First-principles data

C14H4S12 [P21] by rev-vdW-DF2 → direction-averaged hole mass mh (harmonic mean) 1.222 mₑ
Co2Pt2PdNi [P4mm], -1.5% biaxial strain in the (001) plane by EAM (force field) → cell volume per atom 12.8 Å^3/atom
C8H9N3O2Se2 [P-1] by BEEF-vdW → cell volume per atom 12.1 Å^3/atom
PuRh3 [Pm-3m], +1.2% biaxial strain in the (111) plane by r²SCAN+SOC → calculated bandgap 0.00 eV [expt.: unstrained PuRh3 (AuCu3 type, Pm-3m): band gap = 0 eV (metallic, no gap)]
Mg4PdHg2 [R-3m] by r2SCAN → elastic modulus C33 112.7 GPa, elastic modulus C44 19.29 GPa, Poisson's ratio νH in the Hill approximation 0.322, longitudinal sound velocity vl (polycrystalline) 3.618 km/s, transverse elastic wave velocity in the polycrystal 1.856 km/s, θD from the mean sound velocity 226.9 K
Nb4GaC2 [R-3m], +2% uniaxial strain along [11-20], other dimensions held by r2SCAN → ⟨dNN⟩ 2.277 Å, shortest Ga–neighbor distance in the first coordination shell 2.843 Å, longest center-to-vertex distance in the Ga coordination polyhedron 3.201 Å
Zr2Mo2CN3 [Imm2] by r²SCAN-L → calculated bandgap 0.00 eV
P2TeS8 [C2/m] by revPBE0+SOC → calculated bandgap 2.35 eV